compound, case, theory, remark, result
MoCl(ads) → Mo(ads) + Cl(ads) on Si-covered Mo(321) (16.2 Si atoms/nm²), cell cross-section 1.11 nm^2, harmonic transition-state theory on optB88-vdW//rev-vdW-DF2, the same calculation in rev-vdW-DF2 missed its lab check on clean surfaces' barriers; the surface itself rearranges, log10 of the forward rate constant in s⁻¹ (200 °C) 6.3; log10 of the forward rate constant in s⁻¹ (300 °C) 7.3; log10 of the forward rate constant in s⁻¹ (400 °C) 8.1
CH2NH* → CHNH* + H* on Ru(10-15), -, harmonic transition-state theory on rev-vdW-DF2, this method missed its lab check on barriers, "log10 of the forward rate constant in s⁻¹ (200 °C) 10.2; log10 of the forward rate constant in s⁻¹ (300 °C) 10.6; log10 of the forward rate constant in s⁻¹ (400 °C) 10.9; log10 of the backward rate constant in s⁻¹ (300 °C, per site at unit coverages) 5.5; log10 of the reaction probability per collision from the gas (300 °C) 0.0"
the reaction CHOH* → HCO* + H* on Al/Ir-terminated IrAl(110), -, harmonic transition-state theory on RPBE//rev-vdW-DF2, -, "log10 of the forward rate constant in s⁻¹ (200 °C) 10.3; log10 of the forward rate constant in s⁻¹ (300 °C) 10.8; log10 of the forward rate constant in s⁻¹ (400 °C) 11.2; log10 of the backward rate constant in s⁻¹ (300 °C, per site at unit coverages) 5.1"
Ir(CO)3(a) + AlH3Cl(a) → IrH(CO)3(a) + AlH2Cl(a) on an Ir(111) surface, -, harmonic transition-state theory on RPBE//rev-vdW-DF2, a bond is so stretched that an adsorbate may be little more than its pieces; an earlier saddle may be higher, "log10 of the forward rate constant in s⁻¹ (200 °C, per site at unit coverages) 8.8; log10 of the forward rate constant in s⁻¹ (300 °C, per site at unit coverages) 9.5; log10 of the forward rate constant in s⁻¹ (400 °C, per site at unit coverages) 10.1; log10 of the backward rate constant in s⁻¹ (300 °C, per site at unit coverages) 11.2"
dissociation of adsorbed C2H5 into adsorbed C2H4 and adsorbed H on the Si-terminated (021) surface of C49-TiSi2 (indexed with a < c < b), -, harmonic transition-state theory on r2SCAN+rVV10//rev-vdW-DF2, the same calculation in rev-vdW-DF2 missed its lab check on barriers, "log10 of the forward rate constant in s⁻¹ (200 °C) -4.1; log10 of the forward rate constant in s⁻¹ (300 °C) -1.2; log10 of the forward rate constant in s⁻¹ (400 °C) 0.8; log10 of the backward rate constant in s⁻¹ (300 °C, per site at unit coverages) 0.7"
the reaction MoO2(NH3)Br* → MoO2Br* + NH3* on Mo/N-terminated β-Mo2N(001), -, harmonic transition-state theory on RPBE//rev-vdW-DF2, -, log10 of the forward rate constant in s⁻¹ (200 °C) 5.7; log10 of the forward rate constant in s⁻¹ (300 °C) 6.9; log10 of the forward rate constant in s⁻¹ (400 °C) 7.8
elementary step BBB* + * → B2* + B* on CoSi2(111) with Si termination, -, harmonic transition-state theory on rev-vdW-DF2, "this method missed its lab check on barriers; a pose that displaces a surface atom is lower; the saddle has no imaginary mode on a rigid slab; the surface itself rearranges; a lower path, on which other bonds change too, may exist", log10 of the forward rate constant in s⁻¹ (200 °C) 3.9; log10 of the forward rate constant in s⁻¹ (300 °C) 5.4; log10 of the forward rate constant in s⁻¹ (400 °C) 6.4
the reaction ScCl3* + Al* → ScCl2* + AlCl* on Al/Sc-terminated Al3Sc(111), -, harmonic transition-state theory on rev-vdW-DF2, this method missed its lab check on barriers, "log10 of the forward rate constant in s⁻¹ (200 °C, per site at unit coverages) 2.9; log10 of the forward rate constant in s⁻¹ (300 °C, per site at unit coverages) 4.6; log10 of the forward rate constant in s⁻¹ (400 °C, per site at unit coverages) 5.8; log10 of the backward rate constant in s⁻¹ (300 °C, per site at unit coverages) 10.5"
AlH2Cl* → AlH2* + Cl* on W(110), -, harmonic transition-state theory on rev-vdW-DF2, "this method missed its lab check on barriers; the barrier may be far too high, as the path may not begin at the reactant's lowest pose", "log10 of the forward rate constant in s⁻¹ (200 °C) 5.8; log10 of the forward rate constant in s⁻¹ (300 °C) 7.0; log10 of the forward rate constant in s⁻¹ (400 °C) 7.8; log10 of the backward rate constant in s⁻¹ (300 °C, per site at unit coverages) 7.4; log10 of the reaction probability per collision from the gas (300 °C) 0.0"
the reaction Al(N(CH3)2)Cl2* → Al(N(CH3)2)Cl* + Cl* on Al-terminated θ-CuAl2(001), -, harmonic transition-state theory on RPBE//rev-vdW-DF2, -, "log10 of the forward rate constant in s⁻¹ (200 °C) 10.5; log10 of the forward rate constant in s⁻¹ (300 °C) 10.9; log10 of the forward rate constant in s⁻¹ (400 °C) 11.2; log10 of the backward rate constant in s⁻¹ (300 °C, per site at unit coverages) 9.2; log10 of the reaction probability per collision from the gas (300 °C) 0.0"
the reaction CHCCH* → CHC* + CH* on Rh(211), -, harmonic transition-state theory on optB88-vdW//rev-vdW-DF2, the same calculation in rev-vdW-DF2 missed its lab check on barriers; DFT didn't follow the whole path, "log10 of the forward rate constant in s⁻¹ (200 °C) 5.4; log10 of the forward rate constant in s⁻¹ (300 °C) 6.7; log10 of the forward rate constant in s⁻¹ (400 °C) 7.7; log10 of the backward rate constant in s⁻¹ (300 °C, per site at unit coverages) 1.3"
surface reaction BN(ads) → B(ads) + N(ads) on Ni/Si-terminated NiSi(111), -, harmonic transition-state theory on rev-vdW-DF2, "this method missed its lab check on barriers; the barrier may be far too high, as the path may not begin at the reactant's lowest pose", log10 of the forward rate constant in s⁻¹ (200 °C) -3.0; log10 of the forward rate constant in s⁻¹ (300 °C) -0.1; log10 of the forward rate constant in s⁻¹ (400 °C) 1.9
N loss from TaNCl* to give TaCl* and N* on N-terminated ε-TaN(10-11), -, harmonic transition-state theory on r2SCAN+rVV10//rev-vdW-DF2, the same calculation in rev-vdW-DF2 missed its lab check on barriers; the saddle has no imaginary mode on a rigid slab, "log10 of the forward rate constant in s⁻¹ (200 °C) -3.0; log10 of the forward rate constant in s⁻¹ (300 °C) -0.2; log10 of the forward rate constant in s⁻¹ (400 °C) 1.8; log10 of the backward rate constant in s⁻¹ (300 °C, per site at unit coverages) 8.4"
"loss of one H atom from adsorbed Hf(CH3)2 to the Hf/N-terminated HfN(100) surface, leaving Hf(CH2)(CH3)* and H*", -, harmonic transition-state theory on optB88-vdW//rev-vdW-DF2, "the same calculation in rev-vdW-DF2 missed its lab check on barriers; the program warned about an electronic state; the barrier may be too low, as DFT didn't follow the whole path", "log10 of the forward rate constant in s⁻¹ (200 °C) 6.2; log10 of the forward rate constant in s⁻¹ (300 °C) 7.4; log10 of the forward rate constant in s⁻¹ (400 °C) 8.2; log10 of the backward rate constant in s⁻¹ (300 °C, per site at unit coverages) 5.7"
the reaction Al(CH3CH(CH2)CH3)3Cl* + Ti(N(CH3)2)2Cl* → Ti(CH3CH(CH2)CH3)(N(CH3)2)2Cl* + Al(CH3CH(CH2)CH3)2Cl* on Al-terminated γ-TiAl(110), -, harmonic transition-state theory on optB88-vdW//rev-vdW-DF2, the same calculation in rev-vdW-DF2 missed its lab check on barriers; a lower minimum lies just before the saddle, "log10 of the forward rate constant in s⁻¹ (200 °C, per site at unit coverages) -5.0; log10 of the forward rate constant in s⁻¹ (300 °C, per site at unit coverages) -2.1; log10 of the forward rate constant in s⁻¹ (400 °C, per site at unit coverages) 0.0"
SiCl2N(CH3)2* → N(CH3)2* + SiCl2* on Si-terminated tetragonal WSi2(112), -, harmonic transition-state theory on r2SCAN+rVV10//rev-vdW-DF2, the same calculation in rev-vdW-DF2 missed its lab check on barriers, "log10 of the forward rate constant in s⁻¹ (200 °C) 9.0; log10 of the forward rate constant in s⁻¹ (300 °C) 9.7; log10 of the forward rate constant in s⁻¹ (400 °C) 10.2; log10 of the backward rate constant in s⁻¹ (300 °C, per site at unit coverages) 9.3"
elementary step CH3O* → HCHO* + H* on the Si-terminated (011) surface of IrSi (axes b < a < c), -, harmonic transition-state theory on optB88-vdW//rev-vdW-DF2, the same calculation in rev-vdW-DF2 missed its lab check on barriers, "log10 of the forward rate constant in s⁻¹ (200 °C) -2.3; log10 of the forward rate constant in s⁻¹ (300 °C) 0.1; log10 of the forward rate constant in s⁻¹ (400 °C) 1.8; log10 of the backward rate constant in s⁻¹ (300 °C, per site at unit coverages) 4.8"
hydrogen transfer from adsorbed CNH to the Si-terminated (10-11) surface of hexagonal MoSi2 to form adsorbed CN, -, harmonic transition-state theory on rev-vdW-DF2, this method missed its lab check on barriers, log10 of the forward rate constant in s⁻¹ (200 °C) 2.7; log10 of the forward rate constant in s⁻¹ (300 °C) 4.6; log10 of the forward rate constant in s⁻¹ (400 °C) 5.9
step in which adsorbed AlH(CH3)2Cl and adsorbed CoCl react to give adsorbed AlH(CH3)Cl and adsorbed Co(CH3)Cl on Al/Co-terminated CoAl(110), -, harmonic transition-state theory on r2SCAN+rVV10//rev-vdW-DF2, "the same calculation in rev-vdW-DF2 missed its lab check on barriers; the energy of spin polarization is rev-vdW-DF2's; the program warned about an electronic state; a lower minimum lies just before the saddle; only an estimate, as no saddle converged; the slab's lower magnetic state isn't used; further bonds break past the saddle", "log10 of the forward rate constant in s⁻¹ (200 °C, per site at unit coverages) 6.7; log10 of the forward rate constant in s⁻¹ (300 °C, per site at unit coverages) 7.5; log10 of the forward rate constant in s⁻¹ (400 °C, per site at unit coverages) 8.1"
bond scission of adsorbed Al(C2H5)2(CH3O) that gives Al(C2H5)2* and CH3O* on the Al-terminated (110) surface of Al3Ta, -, harmonic transition-state theory on optB88-vdW//rev-vdW-DF2, the same calculation in rev-vdW-DF2 missed its lab check on barriers, "log10 of the forward rate constant in s⁻¹ (200 °C) 8.0; log10 of the forward rate constant in s⁻¹ (300 °C) 8.9; log10 of the forward rate constant in s⁻¹ (400 °C) 9.4; log10 of the backward rate constant in s⁻¹ (300 °C, per site at unit coverages) 12.6; log10 of the reaction probability per collision from the gas (300 °C) 0.0"
the reaction SiBr2CH3* → SiBrCH3* + Br* on Si-terminated TiSi(210) (axes b < c < a), -, harmonic transition-state theory on optB88-vdW//rev-vdW-DF2, the same calculation in rev-vdW-DF2 missed its lab check on barriers, "log10 of the forward rate constant in s⁻¹ (200 °C) 12.2; log10 of the forward rate constant in s⁻¹ (300 °C) 12.3; log10 of the forward rate constant in s⁻¹ (400 °C) 12.4; log10 of the backward rate constant in s⁻¹ (300 °C, per site at unit coverages) 12.0"
the reaction CHCHCHC* → CCHCHC* + H* on Co(0001), -, harmonic transition-state theory on r2SCAN+rVV10//rev-vdW-DF2, the same calculation in rev-vdW-DF2 missed its lab check on barriers; its magnetic state may differ from rev-vdW-DF2's, "log10 of the forward rate constant in s⁻¹ (200 °C) 8.1; log10 of the forward rate constant in s⁻¹ (300 °C) 9.0; log10 of the forward rate constant in s⁻¹ (400 °C) 9.7; log10 of the backward rate constant in s⁻¹ (300 °C, per site at unit coverages) 8.9"
elementary step CH3N(CH3)CH2CHN(CH2)CH3* + * → CH3N(CH3)CH2CN(CH2)CH3* + H* on NiSi2(111) with Si termination, -, harmonic transition-state theory on optB88-vdW//rev-vdW-DF2, the same calculation in rev-vdW-DF2 missed its lab check on barriers, "log10 of the forward rate constant in s⁻¹ (200 °C) 1.0; log10 of the forward rate constant in s⁻¹ (300 °C) 3.0; log10 of the forward rate constant in s⁻¹ (400 °C) 4.4; log10 of the backward rate constant in s⁻¹ (300 °C, per site at unit coverages) 2.2"
"loss of one H atom from adsorbed Ti(NH)I to the N/Ti-terminated TiN(100) surface, leaving TiNI* and H*", -, harmonic transition-state theory on optB88-vdW//rev-vdW-DF2, "the same calculation in rev-vdW-DF2 missed its lab check on barriers; the barrier may be too low, as DFT didn't follow the whole path", "log10 of the forward rate constant in s⁻¹ (200 °C) 3.6; log10 of the forward rate constant in s⁻¹ (300 °C) 5.1; log10 of the forward rate constant in s⁻¹ (400 °C) 6.2; log10 of the backward rate constant in s⁻¹ (300 °C, per site at unit coverages) 11.7"